Calculated properties

crystal  case  method  remark  Mo–C distance in the transition state, breaking bond [Å]  absolute value of the transition-state imaginary frequency, frozen slab [1/cm]  net atomic Bader charges summed over the adsorbate in the transition state [e]  ZPE correction to the forward barrier [eV]
reaction Mo(CH2CHCH2)Cp(CO)2* → MoCp(CO)2* + CH2CHCH2* on Mo(110) precovered with 9.1 CO per nm²  A = 1.75 nm²  rev-vdW-DF2  the barrier may be far too high, as the path may not begin at the reactant's lowest pose  2.97  96  -1.69  -0.05
the reaction Mo(CO)6* → Mo(CO)5* + CO* on Mo/Si-terminated tetragonal MoSi2(110)  -  rev-vdW-DF2  DFT didn't follow the whole path; the saddle is mainly another motion than the bond's breaking  2.08  109  -1.10  -0.01